Computed values

decomposition of *HCOOH to *HCO and *OH on CO-modified Ru(0001) (CO coverage 9.8 nm⁻²), A = 1.02 nm²; harmonic transition-state theory on optB88-vdW//rev-vdW-DF2 (remark: the same calculation in rev-vdW-DF2 missed its lab check on clean surfaces' barriers; the barrier may be too high, as the path starts above the reactants' lowest state); log10 of the forward rate constant in s⁻¹ (200 °C) 0.7; log10 of the forward rate constant in s⁻¹ (300 °C) 2.6; log10 of the forward rate constant in s⁻¹ (400 °C) 4.0; log10 of the backward rate constant in s⁻¹ (300 °C, per site at unit coverages) 3.0
clean m-HfO2(001), C atom (in C2H3O; bonded to 3 H and C) of reacted acetic acid (split into C2H3O (on Hf and O) and OH (on Hf)), surface coverage 0.95 nm⁻²; r²SCAN ΔSCF on r²SCAN+rVV10 geometries (remark: not checked against measurements; the surface is metastable, as it has a lower form; other products may be lower); core-level C 1s binding-energy shift (relative to C bonded to 3 H and C in gaseous AcOH) -0.44 eV; initial-state part of the C 1s shift (relative to C bonded to 3 H and C in gaseous AcOH) 0.79 eV; final-state (screening) part of the C 1s shift (relative to C bonded to 3 H and C in gaseous AcOH) -1.23 eV
diamond cubic Si [Fd-3m], substitutional vanadium, charge -1, spin 1, about Td symmetry, nucleus: V with 4 Si at 2.44 to 2.45 Å, part of the defect and with the most spin; r²SCAN on HSE06 geometries (remark: transition-metal guests' couplings missed their lab check; the orbital term is left out, and may be large); isotropic ⁵¹V hyperfine coupling a 52.0 MHz; axial ⁵¹V hyperfine coupling b (A∥ = a + 2b) 0.00 MHz
bare Cu2O(111), ordered monolayer of the phosphonic acid C6H6F9O3P (R-PO(OH)2 → RPO3H* + H*, R = 1H,1H,2H,2H-perfluorohexyl, H* on a surface anion); BEEF-vdW on rev-vdW-DF2 geometries (remark: this kind of calculation missed its lab check; a non-stoichiometric surface may be more stable; at one density or more, includes a rearrangement of the surface; at one density or more, a proton has passed between the heads, so the equation gives their average form; at one density or more, protons moved, so the layer isn't quite the equation's product); packing density with the lowest energy per molecule (out of 1.61, 2.15 and 3.23) 3.23 molecules/nm²
rutile cell of 16 TiO2 formula units with 1 Ti replaced with Ca and 2 H inserted interstitially, energetically most favorable arrangement found, stress-free (P1), referred to the ideal rutile cell with a ≤ b; r²SCAN+rVV10 (remark: not checked against measurements; the rutile cell can't hold a distortion that may lower it; undoped rutile TiO2 comes out much too soft; includes local shifts around the defects); mean polar displacement of Ti along a 0.004 Å; mean polar displacement of Ti along b 0.028 Å; mean polar displacement of Ti along c 0.001 Å; ionic polarization from formal charges 5.4 μC/cm²
amorphous Ga-Zn-O with Ga:Zn = 1:2, O atom (bonded to 4 Zn; 2.94 Å from the defect) at an O vacancy holding one H (charge +1; as H on metal; the missing O was bonded to 4 Zn; nearest metals Zn at 1.8 Å, Zn at 2.0 Å, Zn at 2.5 Å, Zn at 3.0 Å and Ga at 3.0 Å); LAK on r²SCAN geometries (remark: such values missed their lab check; a learned potential made the glass); quadrupole coupling C_Q of ¹⁷O 2.20 MHz
a-Si3N4 with 4.3 NH2/nm² and 4.3 NH/nm², reaction [C6H5S]* + MoO2Cl2 → Cl* + [C6H5S]MoO2Cl at a full inhibitor layer of benzenethiol (bound by PhSH + NH2* → C6H5S* + NH3; 3.4 per nm²), 1.16 nm² slab cell, gas phase at 10 Pa; transition-state theory on HSE06-D3(BJ)//r²SCAN+rVV10 (remark: not checked against measurements; its edge-sharing tetrahedra may be unusually reactive; one patch of a glass that a learned potential made; the slab has a lower form; with estimated vibrations); log10 of the rate constant of the reaction from the adsorbed state in s⁻¹ (400 °C) -1.3
Si–Si bond cleavage in the SiGe cluster model SiH(GeH3)(SiH3)-SiH3 by HF2⁻ in aqueous solution, 3 additional explicit water molecules, 1 M etchant, associative mechanism; PBE0-D3(BJ)/SMD//B3LYP-D4 (remark: this method missed its lab check; the change with temperature is unreliable); log10 of the Eyring rate per bond in s⁻¹ (80 °C, 1 mol/L of etchant) -7.8
amorphous sp²-BN, reaction B-N + H2 → B-H + H-N of one molecule with one B-N bond, at the product geometry, for one 1.44 Å bond chosen as representative, which had 3 N around the attacked B and 3 B around the leaving N, at 110° and 119° to the bond; r²SCAN+rVV10 (remark: the glass is a bond-switching model); Bader charge of the attacked B 2.11 e; Bader charge of the leaving N -1.92 e; Bader charge of the molecule's attacking H -0.64 e; Bader charge of the transferred H 0.42 e
single tantalum adatom at the B-type step edge, with its triangular microfacet, on copper (111); transition-state theory on r²SCAN+rVV10 (remark: this method missed its lab check on barriers; the adatom is metastable, as it's lower once it enters or rearranges the surface; functionals disagree on its spin; the prefactor is assumed, and may be tenfold off; only a scale, as the barrier is under 3 kT); rate per path of descending the step by exchange (25 °C) 1.9e+11 s⁻¹; rate per path of descending the step by exchange (100 °C) 2.9e+11 s⁻¹; rate per path of descending the step by exchange (250 °C) 4.7e+11 s⁻¹; rate per path of descending the step by exchange (400 °C) 6.1e+11 s⁻¹
V_O + 2 H near the amorphous SiO2/amorphous InGaZnO4 interface, model 2, depth in a-InGaZnO4 = 1.2 Å, relative to interface 1; HSE06 hybrid DFT (remark: one site in one model; a metastable level; the passivant doesn't stay bonded at the defect; includes a wider rearrangement of the stack; this method missed its lab check); transition level above valence band of amorphous InGaZnO4 (+3/+2) 1.23 eV
amorphous InGaZnO4 with 6.9 OH groups per square nanometer, reaction O-TiCl3* + H2O → O-TiCl2(OH)* + HCl (co-reactant's ligand exchange; following O-H* + TiCl4 → O-TiCl3* + HCl; the grafted Ti is bonded to one O and one OH of the surface), surface supercell of 1.16 nm²; transition-state theory on r²SCAN+rVV10 (remark: this method missed its lab check on barriers; one patch of a glass that a learned potential made; the products lie above the transition state); log10 of the rate of crossing the barrier in s⁻¹ (from the gas at 1 Torr, per free site, 200 °C) 3.4; log10 of the rate of crossing the barrier in s⁻¹ (from the gas at 1 Torr, per free site, 300 °C) 3.1; log10 of the rate of crossing the barrier in s⁻¹ (from the gas at 1 Torr, per free site, 400 °C) 3.0; log10 of the rate constant of crossing the barrier in s⁻¹ (from the adsorbed state, 100 °C) 3.8; log10 of the rate constant of crossing the barrier in s⁻¹ (from the adsorbed state, 200 °C) 5.7; log10 of the rate constant of crossing the barrier in s⁻¹ (from the adsorbed state, 300 °C) 7.0
Si2N2O [Cmc21], H_i center, net magnetization 0 μB (q = +1), 1 μB (q = 0); HSE06 hybrid DFT (remark: a lower electronic state was found; one charge is never the lowest (negative U); one vibration describes it poorly; such values missed their lab check); Huang Rhys factor (charge +1, from the geometry of charge 0) 16; effective phonon energy (charge +1, along the +1/0 configuration coordinate) 339 meV; effective phonon energy (charge 0, along the +1/0 configuration coordinate) 61 meV
vacuum-separated ZrO2 (010) slab containing 6 cation layers and constructed from the monoclinic structure (space group P21/c), under +1.5% biaxial strain, clean surfaces; r²SCAN+rVV10 (remark: not checked against measurements); effective coordination number in cation layer 1 (counted from the surface, mean of both faces) 5.2; effective coordination number in cation layer 2 (counted from the surface, mean of both faces) 6.4; effective coordination number in cation layer 3 (counted from the surface, mean of both faces) 6.5
gaseous NiOF, name: fluorooxonickel; PBE0-D3(BJ)//ωB97X-D3(BJ) (remark: not checked against measurements; the double hybrid and the other functionals disagree; a ground state's spin is unsure); adiabatic ionization energy 11.50 eV
aqueous cleavage of the Si-Cl bond of Si(OSiH3)(OH)2-Cl (a cluster model of SiO2 with leftover Cl) by HF, 3 additional explicit water molecules, 1 M etchant, associative mechanism; ωB97M-V/SMD//B3LYP-D4 (remark: this method missed its lab check); Gibbs energy of the reactant complex relative to the separated reactants (25 °C) 21.5 kJ/mol; Gibbs energy of the first transition state relative to the separated reactants (Si-F forms and 2 H transfers, 25 °C) 43.1 kJ/mol; Gibbs energy of the intermediate relative to the separated reactants (adduct, 25 °C) 15.9 kJ/mol; Gibbs energy of the second transition state relative to the separated reactants (Si-Cl breaks, 25 °C) 16.5 kJ/mol; Gibbs energy of the product complex relative to the separated reactants (25 °C) -29.6 kJ/mol
SiCl(CH3)2(ads) → Si(CH3)2(ads) + Cl(ads) on the W(110) surface; harmonic transition-state theory on optB88-vdW//rev-vdW-DF2 (remark: the same calculation in rev-vdW-DF2 missed its lab check on barriers); log10 of the forward rate constant in s⁻¹ (200 °C) 12.1; log10 of the forward rate constant in s⁻¹ (300 °C) 12.2; log10 of the forward rate constant in s⁻¹ (400 °C) 12.3; log10 of the backward rate constant in s⁻¹ (300 °C, per site at unit coverages) 6.4
amorphous In-Ga-Zn oxide (In:Ga:Zn = 2:1:2), O atom (bonded to 3 In and 1 Ga; 2.87 Å from the defect) at an O vacancy holding two H (charge +2; as one H on metal and a hydroxyl; the missing O was bonded to 2 In, 1 Ga and 1 Zn; nearest metals Zn at 1.9 Å, In at 2.2 Å, Ga at 2.4 Å, In at 2.6 Å and Zn at 3.2 Å); r2SCAN meta-GGA (remark: not checked against measurements; a learned potential made the glass; without the cell's charged background, about 0.2 eV higher per unit of positive charge; with the core hole its sign may differ); initial-state O 1s binding-energy shift (relative to its element's mean in the defect-free film) 0.45 eV; initial-state O 1s binding-energy shift (relative to the same atom without the defect) 0.32 eV
zinc-blende SiC, O_C-V_Si complex, 3C polytype, charge +1, spin 3/2, about C3v symmetry, nucleus: Si with 4 C at 1.84 to 1.89 Å, 1.84 Å from the atom with the most spin, mean of 6 alike; PBEsol on HSE06 geometries (remark: a state with opposed spins is lower; not HSE06's ground state); net spin on the atom (in its Voronoi cell) 0.016 electrons
Yb_Al substitutional defect at the 180° DW on (21-30) in wz-AlN, IDB* model, kink interval 2½ cells, step mechanism: kink motion, charge: 0, wall area per defect: 82 Å²; r²SCAN+rVV10 (remark: not checked against measurements); binding energy to the wall (positive if they attract) 0.045 eV; size of its energy difference between the two domains 0.000 eV
aqueous cleavage of the Si-O bond of Si(CH=CH2)(OH)2-OSiH3 (a cluster model of a low-k film or a silane's monolayer) by HF, 3 additional explicit water molecules, 1 M etchant, associative mechanism; ωB97M-V/C-PCM//B3LYP-D4 (remark: this method missed its lab check); Gibbs energy barrier at 25 °C (largest rise from the reactants or any minimum reached first) 67.5 kJ/mol; log10 of the Eyring rate per bond in s⁻¹ (25 °C, 1 mol/L of etchant) 1.0
amorphous In-Zn oxide (In:Zn = 1:2), In atom (bonded to 6 O; 3.80 Å from the defect) at an O vacancy (charge +2; the missing O was bonded to 4 In; nearest metals In at 2.1 Å, In at 2.2 Å, In at 2.4 Å, In at 2.8 Å and Zn at 3.0 Å); r2SCAN meta-GGA (remark: such values missed their lab check, which had only other elements; a learned potential made the glass; includes a lasting rearrangement of the glass); quadrupole coupling C_Q of ¹¹⁵In 234 MHz; field-gradient asymmetry η 0.33
rhenium at the Σ13 (431)[-111] symmetric tilt boundary of body-centered cubic Mo, solute on the Mo site 3.5 Å away from the interface plane, boundary area of 1.01 nm² per solute atom; r2SCAN meta-GGA (remark: this method missed its lab check); segregation energy from a substitutional site in bulk Mo (negative if bound) -0.05 eV
gaseous GeEt3Cl, name: chlorotriethylgermane; ωB97X-D3(BJ); zero-point energy 5.431 eV
Rh [Fm-3m], unsupported Ø 0.44 nm nanowire with [110] axial orientation, made, 3 atoms per period; PBEsol on rescaled r²SCAN geometries (remark: this method missed its lab check on elements' work functions; the relaxation wasn't fully converged); work function 4.50 eV
non-crystalline In–Ga–Zn oxide with [In]:[Ga]:[Zn] = 1:3:6, O vacancy (charge +1; the missing O was bonded to 1 Ga and 3 Zn; nearest metals Zn at 1.8 Å, Ga at 1.8 Å, Zn at 2.4 Å, Zn at 2.7 Å and Zn at 3.3 Å); LAK on r²SCAN geometries (remark: not checked against measurements; a learned potential made the glass; this form is never the stable one in HSE06); standard deviation of the whole ESR pattern from In, Ga and H hyperfine splittings 58.4 mT; standard deviation of the whole ESR pattern from In, Ga and H hyperfine splittings (without the nucleus that adds most) 2.5 mT; participation ratio of the spin (as a share of a cell of about 150 atoms) 0.052
Al0.67Sc0.33N (wurtzite), B content 8.33% of cation sites, (0001)-oriented film at +1% biaxial strain, single Al28Sc16B4N48 special quasirandom structure; r²SCAN+rVV10; effective coordination number of N 3.2; mean bond length of N 1.850 Å
unimolecular decomposition of PS2(g) to PS(g) and S(g); PBE0-D3(BJ)//ωB97X-D3(BJ) (remark: not checked against measurements); bond dissociation energy at 0 K 3.35 eV
gas-phase reaction CoCp(CO)2 + Si(CH3)(OSiH3)3 → Co(CH3)(CO)2 + Si(OSiH3)3(cyclo[CHCHCHCHCH]), second reactant: a molecular model of a methyl; surface modeled: a low-k organosilicate; transition-state theory with Eckart tunneling on ωB97M-V//ωB97X-D3(BJ) (remark: not checked against measurements; needs a change of spin, so may be far slower); log10 of the reaction probability per collision (100 °C, triplet path, high-pressure limit) -39.7; log10 of the reaction probability per collision (200 °C, triplet path, high-pressure limit) -32.7; log10 of the reaction probability per collision (300 °C, triplet path, high-pressure limit) -28.1; log10 of the reaction probability per collision (400 °C, triplet path, high-pressure limit) -24.8
dehydrated amorphous SiO2 with strained, exposed Si sites and 1.4 free OH/nm², O atom (in C2H3O2; bonded to C, and to Si of the surface) of reacted acetic acid (split into C2H3O2 (on Si) and H (on O)), surface coverage 0.69 nm⁻²; HSE06 ΔSCF on r²SCAN+rVV10 geometries (remark: not checked against measurements; one small patch, and a learned potential made the glass; the surface is metastable, as it has a lower form; other products may be lower); core-level O 1s binding-energy shift (relative to O bonded to C in gaseous AcOH) 0.99 eV
gaseous GeCl2(OH2)⁺, doublet, cation of: aquadichlorogermanium; ωB97X-D3(BJ); Hirshfeld charge on the Ge atom 0.57 e; Hirshfeld charge on each Cl atom 0.01 e; Hirshfeld charge on the aqua ligand 0.40 e; Hirshfeld spin population on the Ge atom 0.59; Hirshfeld spin population on each Cl atom 0.18; Hirshfeld spin population on the aqua ligand 0.05
antipolar ZrO2 (orthorhombic, Pbca, No. 61) with site occupancies of 3.12% Al (cation) and 1.56% F (anion), no applied stress, one SQS realization with cell contents Zr31AlO63F; GGA-PBEsol (remark: not checked against measurements); energy relative to the polar Pca21 phase -1.0 meV per formula unit